First-principles data

Formula, Space group, Case, Functional, Remark, Result, lab value
MgAlGeN3, P21, compare: mixture, BEEF-vdW, -, formation energy calculated with the BEEF-vdW functional -0.808 eV atom⁻¹; standard deviation σ_BEEF of the formation energy E_f 0.234 eV atom⁻¹; uncertainty in the energy above the competing-phase mixture 4 meV per atom; ensemble fraction with E < E(competing-phase mixture) 11 %, -
Sr2Y2O5, C2/m, -, r²SCAN, -, formation energy -3.42 eV atom⁻¹, -
YVI5, P-3, -, r²SCAN+U+rVV10, the magnetic order is undecided, maximum local magnetic moment 2.74 μ_B; saturation magnetization 0.13 T; energy by which FM order is favored over the best competing order 0.0 meV per magnetic atom, -
BaSrRuNbO6(10-12) surface, P63/mmc, -, r²SCAN, -, E_surf 1.38 J/m^2, -
Mn3TiTc2O9, Cc, -, r²SCAN+U, -, shear modulus G 83 GPa; Young's modulus 220 GPa, -
Cu6Sn5O16, P-1, -, r²SCAN+rVV10, -, volume per atom 11.2 Å3/atom, -
IrO(OH), Pmn21, (010) surface plane, r²SCAN+rVV10, -, valence band maximum below the vacuum level 3.35 eV, -
Fe6Al2C, Fm-3m, -, GGA-PBEsol, -, net spin moment 1.07 μB per atom, -
Fe3CoNi4B4, Aem2, -, r²SCAN, -, volume per atom 8.8 Å3/atom, -
MnRhAuAl2, I4mm, -, r²SCAN, -, maximum local magnetic moment 3.72 μ_B; saturation magnetization 0.00 T; abs(P(EF)) 0.00 %; energy by which FM order is favored over the best competing order -6 meV per magnetic atom, -
alpha-PbO2-type SnO2, -, spin polarisation off, r²SCAN+rVV10, -, D_calc 7.08 g/cc; atomisation energy per atom 4.99 eV atom⁻¹, "SnO2 (cassiterite, P42/mnm): density 7 g/cm³ (synthetic); SnO2 (tetragonal, P42/mnm): cohesive energy 4.77 eV per atom (atomization enthalpy at 298 K, thermochemical cycle)"
GaB, C2/m, -, r²SCAN, -, net spin moment 0.00 μB per atom, -